First-principles data

HSE06-D3(BJ)//r²SCAN+rVV10 gives the reaction Y* + 3 F* + 3 Si(CH3)3(OCH3)(g) → Y vacancy + Y(OCH3)3(g) + 3 SiF(CH3)3(g) at a top Y atom (originally bonded to 3 O and 3 F) on fluorinated (111) facet of bixbyite Y₂O₃ carrying 3.1 F per square nanometre (cell area 1.94 nm²) (remark: r2SCAN+rVV10 missed its lab check on which materials etch) an overall reaction energy per atom removed of 8.68 eV.
RPBE//r²SCAN+rVV10 gives the etch reaction YF3(s) + 3 HI(g) → YI3(g) + 3 HF(g) of bulk YF3 [Pnma] (remark: only r2SCAN+rVV10 has a lab check's verdict) an overall reaction energy per atom removed of 3.10 eV.
RPBE//r²SCAN+rVV10 gives the reaction Mg* + 2 F* + CH4(g) → Mg vacancy + MgF(CH3)(g) + HF(g) at a top Mg atom (originally bonded to 3 O and 3 F) on fluorinated MgO(111), with 13.1 F per nm² (1.22 nm² cell) (remark: r2SCAN+rVV10 missed its lab check on which materials etch) an overall reaction energy per atom removed of 7.02 eV.
ωB97M-V//r²SCAN+rVV10 predicts that the reaction La* + 3 HCl(g) + 2 pyridine(g) → La vacancy holding 3 H + LaCl3(py)2(g) (py = pyridine) at a top La atom (originally bonded to 6 O) on bare hexagonal La2O3(0001) (1.20 nm² cell) (remark: not checked against measurements) has an overall reaction energy per atom removed of -3.47 eV.
r²SCAN+rVV10 predicts that the etch reaction TiO2(s) + 4 CH3COOH(g) → Ti(CH3COO)4(g) + 2 H2O(g) of TiO₂(s) [I41/amd] (remark: the last uptake includes an O atom's return to its site) has an overall reaction energy per atom removed of 0.34 eV.
rev-vdW-DF2//r²SCAN+rVV10 predicts that the reaction Mg* + 2 Cl* + 2 CNCH3(g) → Mg vacancy + MgCl2(CNCH3)2(g) at a top Mg atom (originally bonded to 5 Cl) on MgCl2(10-14) (1.56 nm² cell) (remark: not checked against measurements) has an overall reaction energy per atom removed of 1.28 eV.
r²SCAN+rVV10 gives the reaction Fe* + 2 HCl(g) + CO(g) → FeCl2(CO)(g) + H2(g) at the added Fe atom (originally bonded to 4 Fe) on Fe(110) with a single adatom (cell area 1.44 nm²) (remark: not checked against measurements) an overall reaction energy per atom removed of -0.95 eV.
rev-vdW-DF2//r²SCAN+rVV10 gives the reaction Cr* + 3 F* + Al(CH3)3(g) → Cr vacancy + CrF2(CH3)(g) + AlF(CH3)2(g) at a top Cr atom (originally bonded to 5 F) on CrF3(01-12) at its fivefold site (1.27 nm² cell) (remark: r2SCAN+rVV10 missed its lab check on which materials etch; includes a rearrangement of the surface; its electronic state is in doubt) an overall reaction energy per atom removed of 4.19 eV.